Simulation summary

RPBE predicts that Ti substituting for Ru at the Σ3 (112)[1-10] symmetric tilt grain boundary in CsCl-type RuAl (1.15 solute atoms per nm²) (remark: not checked against measurements) has a segregation energy at the most favorable site relative to the corresponding bulk RuAl site, negative if segregating of -0.76 eV.